Computed values

* SrMg2N2 [P-3m1], Te on N's site: a hydrogen-like model (on r2SCAN's band mass) (remark: a hydrogen-like estimate) tellurium donor binding energy below the conduction band edge with the HSE06 hybrid functional 0.01 eV, deepest defect level from the nearest band edge (HSE06) 0.01 eV